Computed values

tetragonal Sr₂Pt₂Pd₂P₃ (space group I4̄m2), (100) surface plane, d_slab = 6.3 Å by DFT (PBEsol) → vacuum work function 4.0 eV
tetragonal ordered InP₀.₅As₀.₅ (space group P4/mmm), (110) surface plane, d_slab = 13.9 Å by DFT (PBEsol) → vacuum work function 4.7 eV
Ti6N2O (space group P-31m), (10-10) surface, 8.9 Å film by HISS → vacuum work function 2.9 eV
monoclinic Pd₂In (space group C2/m), (110) surface plane, d_slab = 7.4 Å by DFT (PBEsol) → vacuum work function 4.4 eV
La2NiSn4 (space group Amm2), (010) surface, 9.0 Å film by DFT (PBEsol) → vacuum work function 3.9 eV
Pt (space group I4/mmm), (110) surface, 16.6 Å film by DFT (r2SCAN) → vacuum work function 5.6 eV; vs measured: Pt (Fm-3m): work function = 5.53 eV (single crystal, (110) face, recommended from several methods)
tetragonal V₄Mo₅ (space group I4/mmm), (100) surface plane, d_slab = 9.1 Å by DFT (PBEsol) → vacuum work function 3.9 eV
Nb4WSi3 (space group I4/mcm), (101) surface, 6.7 Å film by DFT (r2SCAN) → vacuum work function 4.0 eV